compound & case & method & remark & result \\
\hline
reaction Ru(C2H5)Cp(CO)2* → Ru(CH3CH)Cp(CO)2* + H* on Ru(0001) precovered with 1.9 (Cp) per nm² & surface cell area 1.59 nm² & harmonic transition-state theory on optB88-vdW//rev-vdW-DF2 & the same calculation in rev-vdW-DF2 missed its lab check on clean surfaces' barriers; may be too fast, as any rise to the separated fragments isn't counted & log10 of the forward rate constant in s⁻¹ (200 °C) 8.7; log10 of the forward rate constant in s⁻¹ (300 °C) 9.5; log10 of the forward rate constant in s⁻¹ (400 °C) 10.1; log10 of the reaction probability per collision from the gas (300 °C, if the layer doesn't block it) 0.0 \\
surface reaction Mo(CH$_2$CHCHCH$_2$)* + O* ⟶ Mo(CH$_2$CHCCH$_2$)* + OH* on the Mo(110) slab & - & harmonic transition-state theory on r2SCAN+rVV10//rev-vdW-DF2 & the same calculation in rev-vdW-DF2 missed its lab check on barriers & log10 of the forward rate constant in s⁻¹ (200 °C, per site at unit coverages) -5.4; log10 of the forward rate constant in s⁻¹ (300 °C, per site at unit coverages) -2.1; log10 of the forward rate constant in s⁻¹ (400 °C, per site at unit coverages) 0.3 \\
reaction Ir(EtCp)(cod)* → Ir(cod)* + (EtCp)* on Ir(211) & cod: 1,5-cyclooctadiene & harmonic transition-state theory on optB88-vdW//rev-vdW-DF2 & the same calculation in rev-vdW-DF2 missed its lab check on barriers & log10 of the forward rate constant in s⁻¹ (200 °C) 8.2; log10 of the forward rate constant in s⁻¹ (300 °C) 9.2; log10 of the forward rate constant in s⁻¹ (400 °C) 9.9; log10 of the backward rate constant in s⁻¹ (300 °C, per site at unit coverages) -7.6; log10 of the reaction probability per collision from the gas (300 °C) 0.0 \\
dissociation of adsorbed HCOOH into adsorbed HCOO and H on Rh(211) & - & harmonic transition-state theory on optB88-vdW//rev-vdW-DF2 & the same calculation in rev-vdW-DF2 missed its lab check on barriers & log10 of the forward rate constant in s⁻¹ (200 °C) 10.4; log10 of the forward rate constant in s⁻¹ (300 °C) 10.8; log10 of the forward rate constant in s⁻¹ (400 °C) 11.1; log10 of the backward rate constant in s⁻¹ (300 °C, per site at unit coverages) 3.1; log10 of the reaction probability per collision from the gas (300 °C) 0.0 \\